Computed values

crystal & space group & theory & electron effective mass [m_e] \\
\hline
Ge2HfTiO6 & Fm-3m & r2SCAN+rVV10 & 0.29 \\